First-principles data

- CoPd in No. 123, +1% (001) biaxial strain: DFT (PBEsol) mean atomic volume 12.9 Å3/atom
- GaLaLi2 in No. 225: RPBE+D3 mean Fermi velocity ⟨v_F⟩ 3.572 10⁵ m/s, arithmetic mean of the Voigt and Reuss shear moduli 21.67 GPa, polycrystalline Young's modulus (Hill) 54.05 GPa, C11 62.85 GPa, C12 21.93 GPa, C44 22.53 GPa
- ZrNb5N6 in Cmmm, at 9 GPa: DFT (PBE) density of electronic states g(E) within roughly 0.4 eV on either side of the Fermi level 0.445 states/eV per atom
- NTa in No. 194, in the unit cell of ZrN: PBE+rVV10L density of electronic states g(E) within roughly 0.2 eV on either side of the Fermi level 0.293 states/eV per atom
- PtSe4Ti in No. 164, +1% (0001) biaxial strain: rev-vdW-DF2 mean atomic volume 21.7 Å3/atom
- YLuSe2F2 in R-3m, +0.8% biaxial strain in the (0001) plane: DFT (PBE) effective mass of electrons 0.52 m_e
- PtRuSr in No. 74: rSCAN density of electronic states g(E) within roughly 0.2 eV on either side of the Fermi level 0.640 states/eV per atom
- Cu3In2AlO6 in C2/m: DFT (PBE) (remark: doubtful) directionally averaged hole effective mass (harmonic mean) 2.830 m_e
- Cu5Ta in No. 167: MACE-MPA-0 (machine-learned potential) (remark: without LO-TO splitting) ω_max(Γ) 209 1/cm
- NiAs-type TiAs in P63/mmc: DFT (PBE) density of electronic states g(E) within roughly 0.2 eV on either side of the Fermi level 0.848 states/eV per atom, mean Fermi velocity ⟨v_F⟩ 2.602 10⁵ m/s
- BiITe, two-dimensional structure, biaxially strained in plane by +2%: MACE-MPA-0 (machine-learned potential) minimum optical phonon frequency ω_min at the Γ point (imaginary modes negative) 61.97 1/cm
- SiTi in No. 225: revPBE electronic DOS g(E_F) 0.280 states/eV per atom, mean Fermi velocity ⟨v_F⟩ 3.195 10⁵ m/s